Calculated properties

Formula, System, Method, Remark, Energy change on moving the defect from bulk MoSi2 to the boundary (negative if energetically favourable) [eV]
diffusion of the pair of substitutional Cl and a vacancy on Si sites along the (114)[1-10] symmetric tilt grain boundary in C11b MoSi2, -, DFT-PBEsol, not checked against measurements, -3.19
diffusion of the Si vacancy along the coincidence interface of tetragonal MoSi2(110) with Ti(0001), "4:9 lattice match, 0.1° rotation, strains of 2.8% and 2.5% in Ti", DFT (r2SCAN), this method missed its lab check; an idealized interface, -1.27